First-principles data

Si-I, Te_Si-O_i, charge +1, spin 1/2, about Cs symmetry, nucleus: Si with 4 Si at 2.35 to 2.36 Å, 3.63 Å from the atom with the most spin, mean of 2 alike
functional: HSE06
remark: probably depends on the cell's size; rough, as it's sensitive to the k-mesh; the isotropic part lacks core polarization
A_iso(²⁹Si): -15.6 MHz
²⁹Si anisotropic hyperfine parameter b (with A∥ = a + 2b): -0.59 MHz

4H-SiC in P63mc, pair made of a Si-on-C antisite defect and substitutional vanadium on the Si site, 4H polytype, charge +2, spin 1/2, on the hexagonal site of C and the hexagonal site of Si, about Cs symmetry, nucleus: Si with 4 C at 1.82 to 1.95 Å and 1 V at 2.42 Å, 2.42 Å from the atom with the most spin, mean of 2 alike
functional: r2SCAN on HSE06 geometries
remark: the isotropic part lacks core polarization
A_iso(²⁹Si): 2.58 MHz
²⁹Si anisotropic hyperfine parameter b (with A∥ = a + 2b): -1.37 MHz